First-principles data

Crystal, System, Functional, Remark, "log10 γ (reaction probability per gas-phase collision with the surface, no blocking by the layer, 300 °C)"
Al(CH3)3* → Al(CH3)2* + CH3* on N(CH3)2-precovered Mo(110) (4.5 N(CH3)2/nm²), 1.12 nm² cell, harmonic transition-state theory on RPBE//rev-vdW-DF2, "the layer rearranges into a higher form than its reference, and a lower one may exist; the barrier may be far too high, as the top wasn't joined to the reactant; no saddle, as the path falls straight to the products; may be too fast, as any rise to the separated fragments isn't counted", -36.6
reaction Ru(Me-amd)2(CO)2* → Ru(CH3NC(CH3)NCH2)(Me-amd)(CO)2* + H* on Ru(0001) precovered with 5.0 CH3 per nm², "1.59 nm² cell, Me-amd: N,N'-dimethylacetamidinate", harmonic transition-state theory on optB88-vdW//rev-vdW-DF2, "the same calculation in rev-vdW-DF2 missed its lab check on clean surfaces' barriers; any barrier to entering the layer is left out; may be too fast, as any rise to the separated fragments isn't counted", 0.0
reaction (CH3)2NNH2* → N(CH3)2* + NH2* on Rh(111) precovered with 1.3 hfac per nm², "1.57 nm² cell, hfac: hexafluoroacetylacetonate", harmonic transition-state theory on RPBE//rev-vdW-DF2, "any barrier to entering the layer is left out; may be too fast, as any rise to the separated fragments isn't counted", -1.8
reaction (CH3)2NNH2* → N(CH3)2* + NH2* on Ir(111) precovered with 1.9 (Cp) per nm², 1.61 nm² cell, harmonic transition-state theory on rev-vdW-DF2, "this method missed its lab check on clean surfaces' barriers; the layer has a lower arrangement that the search missed; any barrier to entering the layer is left out; may be too fast, as any rise to the separated fragments isn't counted", 0.0